Computed values

formula	system	functional	remark	result
amorphous In-Zn oxide (In:Zn = 5:1)	O atom (bonded to 3 In and 1 Zn; 3.74 Å from the defect) at interstitial H (charge -1; as H on metal; nearest metals In at 1.9 Å, In at 1.9 Å, In at 3.1 Å, In at 3.3 Å and Zn at 3.4 Å)	r2SCAN meta-GGA	such values missed their lab check; a learned potential made the glass; usually not the lowest form at this charge	quadrupole coupling C_Q of ¹⁷O 3.04 MHz; field-gradient asymmetry η 0.56
amorphous InGaZnO4 with a low mass density of 5.24 g cm⁻³	O atom (bonded to 1 Ga and 3 Zn; 3.20 Å from the defect) at an O vacancy with one H 3.7 Å away (charge -1; as H on metal; the missing O was bonded to 1 In and 2 Zn; the metals nearest to the vacant site are In at 1.7 Å, Zn at 1.8 Å, Zn at 1.9 Å, Zn at 2.5 Å and Zn at 3.2 Å)	LAK on r2SCAN geometries	such values missed their lab check; a learned potential made the glass; metals trap two of the electrons, and in HSE06 such forms are almost never as stable as charge +1	quadrupole coupling C_Q of ¹⁷O -2.62 MHz
amorphous Ga-Zn oxide (Ga:Zn = 5:1)	O atom (bonded to 3 Ga; 2.73 Å from the defect) at an O vacancy holding one H (charge +1; as H on metal; the missing O was bonded to 3 Ga; nearest metals Ga at 1.8 Å, Ga at 1.8 Å, Ga at 2.0 Å, Zn at 2.9 Å and Ga at 3.0 Å)	r2SCAN meta-GGA	such values missed their lab check; a learned potential made the glass	quadrupole coupling C_Q of ¹⁷O 4.28 MHz; field-gradient asymmetry η 0.58
amorphous In-Ga-Zn oxide (In:Ga:Zn = 5:1:6)	O atom (bonded to 2 In and 2 Zn at 2.00 to 2.35 Å), defect-free, quenched sample 5	LAK on r2SCAN geometries	such values missed their lab check; a learned potential made the glass	quadrupole coupling C_Q of ¹⁷O 3.57 MHz
amorphous In-Ga-Zn oxide (In:Ga:Zn = 2:3:1)	O atom (bonded to 1 In and 2 Ga; 2.94 Å from the defect) at an O vacancy holding one H (charge -1; as H on metal; the missing O was bonded to 3 In; nearest metals In at 1.8 Å, In at 2.3 Å, In at 2.5 Å, Zn at 2.9 Å and Ga at 3.0 Å)	r2SCAN meta-GGA	such values missed their lab check; a learned potential made the glass; metals trap two of the electrons, and in HSE06 such forms are almost never as stable as charge +1	quadrupole coupling C_Q of ¹⁷O 5.99 MHz; field-gradient asymmetry η 0.15
a-InZnO (In:Zn = 1:5)	O atom (bonded to 1 In and 3 Zn; 3.57 Å from the defect) at an O vacancy holding one H (charge -1; as H on metal; the missing O was bonded to 2 In and 1 Zn; nearest metals In at 1.7 Å, Zn at 1.8 Å, In at 2.6 Å, Zn at 2.8 Å and In at 3.0 Å)	r2SCAN meta-GGA	such values missed their lab check; a learned potential made the glass; it may ionize in a larger cell; metals trap two of the electrons, and in HSE06 such forms are almost never as stable as charge +1	quadrupole coupling C_Q of ¹⁷O -3.23 MHz; field-gradient asymmetry η 0.41
a-InGaO (In:Ga = 1:2)	O atom (bonded to 1 In and 2 Ga at 1.84 to 2.17 Å), pristine, quenched model 4	LAK on r2SCAN geometries	such values missed their lab check; a learned potential made the glass	quadrupole coupling C_Q of ¹⁷O 5.74 MHz
amorphous In-Ga-Zn oxide (In:Ga:Zn = 1:4:1)	O atom (bonded to 2 Ga and 1 Zn; to 1 In, 2 Ga and 1 Zn without the defect; 3.51 Å from the defect) at interstitial H (charge -1; as a hydroxyl; nearest metals Ga at 2.5 Å, Zn at 2.5 Å, Ga at 2.5 Å, Ga at 2.5 Å and Ga at 2.7 Å)	HSE06 on r2SCAN geometries	such values missed their lab check; a learned potential made the glass; metals trap two of the electrons, and in HSE06 such forms are almost never as stable as charge +1; includes a lasting rearrangement of the glass	quadrupole coupling C_Q of ¹⁷O 4.78 MHz
a-InGaO (In:Ga = 2:1)	O atom (bonded to 1 In and 2 Ga; 3.00 Å from the defect) at an O vacancy holding one H (charge -1; as H on metal; the missing O was bonded to 2 In and 1 Ga; nearest metals Ga at 1.9 Å, In at 2.2 Å, In at 2.3 Å, In at 3.0 Å and In at 3.6 Å)	r2SCAN meta-GGA	such values missed their lab check; a learned potential made the glass; it may ionize in a larger cell; metals trap two of the electrons, and in HSE06 such forms are almost never as stable as charge +1; includes a lasting rearrangement of the glass	quadrupole coupling C_Q of ¹⁷O 5.99 MHz; field-gradient asymmetry η 0.60
amorphous In-Ga-Zn-O (In:Ga:Zn = 2:1:3)	O atom (bonded to 2 In, 1 Ga and 1 Zn; 3.90 Å from the defect) at interstitial H (charge -1; as H on metal; nearest metals Ga at 1.6 Å, In at 2.1 Å, In at 2.9 Å, Zn at 3.4 Å and Ga at 3.7 Å)	r2SCAN meta-GGA	such values missed their lab check; a learned potential made the glass; usually not the lowest form at this charge; includes a lasting rearrangement of the glass; the sign means little, as η is near 1	quadrupole coupling C_Q of ¹⁷O -2.26 MHz; field-gradient asymmetry η 0.99
a-GaZnO (Ga:Zn = 1:2)	O atom (bonded to 1 Ga and 2 Zn; 3.34 Å from the defect) at an O vacancy (charge 0; the missing O was bonded to 1 Ga and 2 Zn; nearest metals Zn at 1.3 Å, Ga at 1.6 Å, Zn at 1.7 Å, Zn at 3.4 Å and Ga at 3.5 Å)	HSE06 on r2SCAN geometries	such values missed their lab check; a learned potential made the glass	quadrupole coupling C_Q of ¹⁷O 5.38 MHz
amorphous In-Ga-Zn oxide (In:Ga:Zn = 5:1:3)	O atom (bonded to 1 Ga and 2 Zn; 2.57 Å from the defect) at an O vacancy holding two H (charge 0; as two H on metals; the missing O was bonded to 2 In and 2 Zn; nearest metals In at 2.1 Å, Zn at 2.3 Å, In at 2.4 Å, Zn at 2.6 Å and Zn at 3.7 Å)	LAK on r2SCAN geometries	such values missed their lab check; a learned potential made the glass	quadrupole coupling C_Q of ¹⁷O 4.90 MHz
amorphous Ga-Zn oxide (Ga:Zn = 2:1)	O atom (bonded to 2 Ga and 2 Zn at 1.85 to 2.27 Å), defect-free, quenched sample 5	LAK on r2SCAN geometries	such values missed their lab check; a learned potential made the glass	quadrupole coupling C_Q of ¹⁷O -3.18 MHz
amorphous In-Ga-Zn-O (In:Ga:Zn = 3:2:1)	O atom (bonded to 4 In; 2.54 Å from the defect) at an O vacancy (charge +2; the missing O was bonded to 4 In; nearest metals In at 2.3 Å, In at 2.5 Å, In at 2.6 Å, In at 2.9 Å and In at 3.2 Å)	LAK on r2SCAN geometries	such values missed their lab check; a learned potential made the glass	quadrupole coupling C_Q of ¹⁷O -1.07 MHz
amorphous In-Ga-Zn-O (In:Ga:Zn = 1:1:2)	O atom (bonded to 1 In, 1 Ga and 1 Zn; 3.22 Å from the defect) at an O vacancy (charge +2; the missing O was bonded to 1 Ga and 3 Zn; nearest metals Zn at 2.2 Å, Zn at 2.3 Å, Zn at 2.3 Å, Ga at 2.7 Å and Zn at 3.2 Å)	LAK on r2SCAN geometries	such values missed their lab check; a learned potential made the glass	quadrupole coupling C_Q of ¹⁷O 3.37 MHz
a-InGaO (In:Ga = 3:1)	O atom (bonded to 3 In and 1 Ga; 3.93 Å from the defect) at interstitial H (charge +1; as a hydroxyl; nearest metals Ga at 2.5 Å, In at 2.5 Å, In at 2.6 Å, In at 2.6 Å and In at 3.1 Å)	LAK on r2SCAN geometries	such values missed their lab check; a learned potential made the glass	quadrupole coupling C_Q of ¹⁷O -2.48 MHz